Calculated properties

## GaAlNP [Pmc2_1, orthorhombic], point defect O_N, 1 in 8
WC results
remark: doubtful: it includes the strain energy of another functional's geometry
substitution energy E_sub: -1.87 eV

## Ca2Ta2O7 [Fd-3m, cubic], point defect Na_Ca, 1 in 8
PBEsol results
substitution energy E_sub: 4.60 eV